gaseous InMe2(CH2tBu)⁻, doublet, anion of: dimethyl(neopentyl)indium by ωB97X-D3(BJ) => Hirshfeld atomic charge of In 0.10 e, Hirshfeld group charge of each methyl ligand -0.35 e, Hirshfeld charge on the neopentyl ligand -0.39 e, spin population (Hirshfeld) of the indium atom 0.74, sum of Hirshfeld atomic spin populations within each CH3 ligand 0.08, Hirshfeld spin population on the neopentyl ligand 0.09
gaseous CH2Cl2, name: dichloromethane by binary-encounter-Bethe (BEB) theory on Hartree-Fock orbitals with an ωB97M-V threshold (remark: not checked against measurements) => rate coefficient for ionization by electron impact (Maxwell–Boltzmann distribution, k_BT_e = 2 eV) 1.5e-16 m³/s, rate coefficient for ionization by electron impact (Maxwell–Boltzmann distribution, k_BT_e = 3 eV) 1.5e-15 m³/s, rate coefficient for ionization by electron impact (Maxwell–Boltzmann distribution, k_BT_e = 5 eV) 1.1e-14 m³/s, rate coefficient for ionization by electron impact (Maxwell–Boltzmann distribution, k_BT_e = 10 eV) 6e-14 m³/s
zinc blende GeSi, Cu on the Ge site by DFT-r2SCAN => copper Bader net charge at a total defect charge of -1 -0.43 e
gaseous ZrCl4(py), name: tetrachloro(pyridine)zirconium by ωB97X-D3(BJ) => Hirshfeld atomic charge of Zr 0.56 e, min. signed Hirshfeld charge on one Cl atom -0.21 e, most positive stockholder (Hirshfeld) charge of any Cl atom -0.19 e, Hirshfeld charge on the pyridine ligand 0.25 e
bare Ge(001)-2×1 surface, reaction NH3(g) → NH2* + H* (dissociative adsorption) at the two atoms of one dimer (bare Ge and bare Ge), 2.56 nm² simulation cell by transition-state theory on rev-vdW-DF2//r2SCAN+rVV10 (remark: r2SCAN+rVV10 missed its lab check on barriers) => log10 of the reaction rate per free site in s⁻¹ from the gas at 1 Torr and 300 °C -0.5, log10 of the reaction rate per free site in s⁻¹ from the gas at 1 Torr and 400 °C -0.1, log10 of the reaction rate per free site in s⁻¹ from the gas at 1 Torr and 500 °C 0.2, common logarithm of the rate constant in s⁻¹ for the adsorbed reactant to cross the barrier at 300 °C 1.8, common logarithm of the rate constant in s⁻¹ for the adsorbed reactant to cross the barrier at 400 °C 3.3, common logarithm of the rate constant in s⁻¹ for the adsorbed reactant to cross the barrier at 500 °C 4.4
gas-phase dissociative ionization e⁻ + GaMe2(CF3) → GaMe2⁺ + CF3 + 2 e⁻ by ωB97M-V//ωB97X-D3(BJ) (remark: not checked against measurements) => reaction threshold energy from thermochemistry at 0 K 9.24 eV
bare W(110) surface, reaction [C2H3O2]* + MoO2Cl2 → Cl* + [C2H3O2]MoO2Cl* at a full inhibitor layer of acetic acid (bound by AcOH → C2H3O2* + ½ H2; 7.4 per nm²), less one molecule per cell,, 1.48 nm² slab cell, gas phase at 10 Pa by transition-state theory on r2SCAN+rVV10 (remark: not checked against measurements; from a constrained structure, not a true saddle; with estimated vibrations) => activation energy for reaction out of the adsorbed state from the Arrhenius equation at 400 °C 1.54 eV, log10(ν / s⁻¹) of the reaction out of the adsorbed state at 400 °C 13.2, log10 of the rate constant from the adsorbed state in s⁻¹ at 400 °C 1.7, log10 of the rate constant of the reverse reaction in s⁻¹ at 400 °C 11.1, log10 of the forward rate per site in s⁻¹ at 400 °C, ignoring the reverse reaction -1.1
an extra Cu atom in organosilicate glass (SiCOH) with one methyl group to each Si, Fermi level at mid-gap by PBEsol on r2SCAN geometries (remark: not checked against measurements; the glass is a bond-switching model) => thermodynamically stable charge state 1 e
rupture of the Si–N linkage upon OH⁻ attack on Si(NH2)2F–NHSiH3 (a molecular model of silicon nitride) in aqueous media, 1 further explicit water, etchant at 1 mol/L, associative path by PBE0-D3(BJ)/SMD//B3LYP-D4 (remark: this method missed its lab check; with so few waters the separated reactants lie too high, so the etchant seems too reactive; ωB97M-V's Si-N barriers are far below those from measured etch rates) => Δ‡G at 25 °C (greatest increase from the reactants or any preceding local minimum) 42.8 kJ/mol, log₁₀(k_TST/s⁻¹) per bond (25 °C, [etchant] = 1 M) 5.3
heavily doped Si (Fd-3m) with As substituting for 0.463% of the host atoms (2.3×10²⁰ cm⁻³), regularly spaced neutral dopants, constrained to the pristine r2SCAN cell, no SO coupling by TASK on r2SCAN geometries (remark: not checked against measurements) => VBM shift upon doping, with host-core alignment -0.016 eV, unfolded spectral weight of the valence band maximum 99 %, arsenic character of the valence band edge 0.4 %, host-core-aligned shift of the conduction band minimum (CBM) with doping -0.030 eV, fraction of spectral weight preserved at the conduction band edge 97 %, As character of the CBM 1.6 %
Al,Ta co-doped antipolar orthorhombic Pbca HfO2 with 6.25% Al and 6.25% Ta on the cation sites, 0 GPa, Hf28Al2Ta2O64 quasirandom supercell, single configuration by r2SCAN+rVV10 (remark: not checked against measurements) => total energy difference with respect to the polar Pca2_1 polymorph -0.4 meV per formula unit
amorphous InGaZnO4, O atom (bonded to 1 In and 2 Ga; 3.44 Å from the defect) at an O vacancy holding one H (charge +1; as H on metal; the missing O was bonded to 3 In and 1 Zn; nearest metals Zn at 1.8 Å, In at 2.2 Å, In at 2.3 Å, In at 2.5 Å and Zn at 3.0 Å) by DFT-r2SCAN (remark: not checked against measurements; a learned potential made the glass; without the cell's charged background, about 0.2 eV higher per unit of positive charge; with the core hole its sign may differ) => O 1s BE shift (initial state only) vs. mean O BE of the defect-free film -0.24 eV, change in the atom's initial-state O 1s binding energy on introducing the defect 0.03 eV
the gas-phase dissociative ionization e⁻ + PhCOOH → C7H5O (SMILES O=[C]c1ccccc1) + OH⁺ + 2 e⁻, parent molecule: benzoic acid by PBE0-D3(BJ)//ωB97X-D3(BJ) => reaction threshold energy from thermochemistry at 0 K 17.57 eV
gas-phase reaction Bi(NH2)3 → Bi(NH2)2 + NH2 by a collision-limit estimate on CCSD(T)//PBE0-D3(BJ) (remark: not checked against measurements) => log₁₀ of the upper-bound high-pressure-limit rate coefficient in s⁻¹ at 200 °C -8.4, log₁₀ of the upper-bound high-pressure-limit rate coefficient in s⁻¹ at 300 °C -3.8, log₁₀ of the upper-bound high-pressure-limit rate coefficient in s⁻¹ at 400 °C -0.5
(111) surface of TiN with a full oxygen overlayer where the next nitrogen layer would lie and hydrogen on every third oxygen atom, C atom (bonded to 3 H and C; one of 3 alike) of intact adsorbed GaEt3, θ = 1.08 nm⁻² by r2SCAN ΔSCF on r2SCAN+rVV10 geometries (remark: not checked against measurements; an idealized termination) => initial-state part of the C 1s shift (relative to C bonded to 3 H and C in gaseous GaEt3, after adding the adsorbate-free surface's work function) -0.59 eV
elementary step cyclo[C(CHCH2)CHCHCHCH]* + O* -> cyclo[C(CHCH)CHCHCHCH]* + OH* on the Mo(110) surface by harmonic transition-state theory on r2SCAN+rVV10//rev-vdW-DF2 (remark: the same calculation in rev-vdW-DF2 missed its lab check on barriers) => log₁₀(k_1/s⁻¹), forward step, per site with θ = 1 for each adsorbed reactant, T = 200 °C -0.6, log₁₀(k_1/s⁻¹), forward step, per site with θ = 1 for each adsorbed reactant, T = 300 °C 1.7, log₁₀(k_1/s⁻¹), forward step, per site with θ = 1 for each adsorbed reactant, T = 400 °C 3.4, log10 of the reverse rate constant in s⁻¹ at 300 °C, per site at unit coverages 7.6